Computed values

formula  symmetry  theory  result
Bi2O2(SO3)  P1, #1  r²SCAN + spin-orbit coupling  spin-splitting energy ΔE (VB) 8 meV; α (VB spin splitting) 0.26 eV Å; spin-splitting energy ΔE (CB) 510 meV
KSrInAs2  C2/m, #12  r²SCAN+rVV10  Sr quadrupolar coupling constant CQ (absolute value) 50.5 MHz; position of the highest-frequency peak in the strontium NQR spectrum 8.41 MHz; electric field gradient Vzz at In -6.15 ×10²¹ V/m²; asymmetry parameter η of the In EFG tensor 0.03; In quadrupolar coupling constant CQ (absolute value) 115 MHz; position of the highest-frequency peak in the indium NQR spectrum 19.1 MHz
DyCoIn5  P4/mmm  r2SCAN  plasma frequency ωp 4.42 eV; rms electron group velocity at EF 7.40 ×10⁵ m/s; interconnect figure of merit ρλ 19.2 ×10⁻¹⁶ Ω m²; lowest Drude plasma frequency 3.48 eV; plasma frequency along the direction where it is highest 4.83 eV; best-axis ρλ 16.3 ×10⁻¹⁶ Ω m²
PtAuZn2  Cmmm, #65  r2SCAN  plasma frequency ωp 7.13 eV; rms electron group velocity at EF 10.6 ×10⁵ m/s; interconnect figure of merit ρλ 11.4 ×10⁻¹⁶ Ω m²; lowest Drude plasma frequency 6.00 eV; plasma frequency along the direction where it is highest 8.57 eV; best-axis ρλ 8.32 ×10⁻¹⁶ Ω m²
BiIn3S6  P2_1/m, #11  r²SCAN+rVV10 shifted to the HSE06 gap  calculated absorption threshold measured from the band-gap energy 0.18 eV; E_onset (direct absorption, α = 10/μm) 2.84 eV; α_dir(589 nm) 0.00 per μm; ideal solar cell efficiency for a 0.5 μm thick absorber with direct absorption only 11.6 %
Y8CP3Se4  R-3m, #166  r2SCAN  NN Y–C separation 2.60 Å; NN Y–P separation 2.76 Å; NN Y–Se separation 2.91 Å
CuCrSnTe4  Imma, #74  r²SCAN+rVV10  Cu 3d partial density of states at the Fermi level per eV per Cu atom 0.18; Cr 3d partial density of states at the Fermi level per eV per Cr atom 0.076; Sn 5s partial density of states at the Fermi level per eV per Sn atom 0.077; Sn 5p partial density of states at the Fermi level per eV per Sn atom 0.045; Te 5s partial density of states at the Fermi level per eV per Te atom 0.004; Te 5p partial density of states at the Fermi level per eV per Te atom 0.27
CaPb2S3  Immm, #71  r²SCAN shifted to the HSE06 gap + spin-orbit coupling  calculated absorption threshold measured from the band-gap energy 0.07 eV; E_onset (direct absorption, α = 10/μm) 1.88 eV; α_dir(589 nm) 16 per μm; ideal solar cell efficiency for a 0.5 μm thick absorber with direct absorption only 30.5 %
Cu3ZnF7  R3m, #160  r²SCAN+U  electron occupation of the 3d subshell per copper atom 9.4; centre of gravity of the occupied Cu 3d states with respect to the Fermi energy -3.65 eV; electron occupation of the 3d subshell per zinc atom 9.9; centre of gravity of the occupied Zn 3d states with respect to the Fermi energy -6.21 eV; electron occupation of the 2p subshell per fluorine atom 5.7; centre of gravity of the occupied F 2p states with respect to the Fermi energy -5.70 eV
CsLaMgBr6  P-31c  r²SCAN+rVV10  energy separation between the two highest valence bands 0.00 eV
C8H5F3N2  P3_2, #145  r²SCAN+rVV10  electron occupation of the 2p subshell per carbon atom 2.6; centroid of the occupied C 2p PDOS (E_VBM = 0) -4.97 eV; electron occupation of the 1s subshell per hydrogen atom 0.6; centroid of the occupied H 1s PDOS (E_VBM = 0) -5.98 eV; electron occupation of the 2p subshell per nitrogen atom 3.3; centroid of the occupied N 2p PDOS (E_VBM = 0) -5.08 eV
La3GeTe2  C2/c, #15  HSE06  calculated Eg (with SOC) 0.00 eV
RbK2Tl3Br6  C2/m  r²SCAN+rVV10 shifted to the HSE06 gap  E_onset (direct absorption, α = 1/μm) 4.28 eV; calculated absorption threshold measured from the band-gap energy 0.17 eV; E_onset (direct absorption, α = 10/μm) 4.89 eV; α_dir(589 nm) 0.00 per μm; ideal solar cell efficiency for a 0.5 μm thick absorber with direct absorption only 0.0 %
CaPd6Ga4  P-6m2, #187  r2SCAN  R at λ = 450 nm 52 %; R at λ = 550 nm 52 %; R at λ = 633 nm 59 %; R at λ = 650 nm 61 %
BaCo12B6  R-3m  r2SCAN  electric field gradient Vzz at Ba 7.26 ×10²¹ V/m²; asymmetry parameter η of the Ba EFG tensor 0.00; Ba quadrupolar coupling constant CQ (absolute value) 41.4 MHz; position of the highest-frequency peak in the barium NQR spectrum 20.7 MHz; electric field gradient Vzz at B 0.67 ×10²¹ V/m²; asymmetry parameter η of the B EFG tensor 0.44
Ta4Nb5Au  P4/mmm, #123  r2SCAN  mean net atomic charge of Ta from Bader analysis -0.06 e; mean net atomic charge of Nb from Bader analysis 0.31 e; mean net atomic charge of Au from Bader analysis -1.31 e